Calculated properties

## InGaZnO₄ (amorphous, quench rate = 270 K/ps), In atom (neighbours O at 2.02, 2.10, 2.13, 2.14 and 2.40 Å; nearest metal Zn at 2.90 Å; 2.48 Å from the defect) at an O vacancy (charge +1; the missing O was bonded to 2 In and 1 Zn; nearest metals Zn at 1.9 Å, In at 2.2 Å, In at 2.5 Å, Zn at 2.8 Å and Zn at 3.1 Å)
r²SCAN results
remark: not checked against measurements; a learned potential made the glass; this method's Ga and In couplings were 30 to 70% too small in two measured radicals; the isotropic part lacks core polarization; this form is never the stable one in HSE06
isotropic hyperfine constant A_iso of ¹¹⁵In: 50.9 MHz
¹¹⁵In hyperfine coupling tensor principal component (smallest in magnitude): 49.5 MHz
¹¹⁵In hyperfine coupling tensor principal component (intermediate in magnitude): 50.3 MHz
largest-magnitude principal value of the ¹¹⁵In hyperfine tensor: 53.1 MHz

## dissociative ionization of gas-phase HfCl₄(NH₃) by electron impact to give HfCl₃(NH₃)⁺ + Cl + 2e⁻
B2GP-PLYP-D3(BJ)//ωB97X-D3(BJ) results
remark: not checked against measurements
thermochemical threshold at 0 K: 11.03 eV